Computed values

Q: What does DFT (PBE) give for Na2AgAs in Cmcm?
A: The bulk modulus is 29 GPa.

Task: estimate the PET-MAD-S 1.6 (machine-learned potential) result for F6GeNaTl in F-43m.
Answer: bulk modulus 35 GPa

Task: estimate the SevenNet-0 (machine-learned potential) result for GeNa8O6Sn in P1.
Answer: bulk modulus 31 GPa

Task: estimate the PET-OMat-S (machine-learned potential) result for PdPtSn8 in C222.
Answer: bulk modulus 50 GPa